Computed values

Formula  Symmetry  System  Theory  Remark  Result
Sn4Ge2SeTe5  P3m1  +1.5% biaxial strain in the (0001) plane  DFT (PBEsol)  -  E_strained − E_unstrained 2.956 meV per atom; mean in-plane stress (negative in compression) 1.090 GPa
Li₂O₇SrTa₂  I4/mmm  +2.4% (001) biaxial strain  DFT (r2SCAN)  -  E_strained − E_unstrained 15.21 meV per atom; mean in-plane stress (negative in compression) 8.426 GPa
Li4AsH  I41/a  -1.5% uniaxial strain along [001]  r2SCAN+D3(BJ)-ATM  -  E_strained − E_unstrained 0.701 meV per atom; stress along the uniaxial loading direction (positive for tension) -1.010 GPa
ordered Zr₀.₅Ti₀.₅SeTe  -  free-standing 2D crystal, biaxially strained in plane by +3%  DFT (r2SCAN)  doubtful  E_strained − E_unstrained 15.43 meV per atom
CuLiNa₂Se₂  P-6m2  -0.5% (0001) biaxial strain  DFT (PBEsol)  -  E_strained − E_unstrained 0.415 meV per atom; mean in-plane stress (negative in compression) -0.634 GPa
ordered Hf₀.₂₅Zr₀.₅Ti₀.₂₅O₂  I-4  uniaxial strain ∥ [110]: +2%  MACE-MPA-0 (machine-learned potential)  -  E_strained − E_unstrained -1.247 meV per atom; stress along the uniaxial loading direction (positive for tension) -1.089 GPa
Mg6SnZnSe8  C2/m  -2% biaxial strain in the (001) plane  MACE-MPA-0 (machine-learned potential)  -  E_strained − E_unstrained 6.481 meV per atom; mean in-plane stress (negative in compression) -2.469 GPa
BaSrHfSnO6  P42/mmc  -4.5% biaxial strain in the (001) plane  DFT (PBEsol)  -  E_strained − E_unstrained 77.05 meV per atom; mean in-plane stress (negative in compression) -21.51 GPa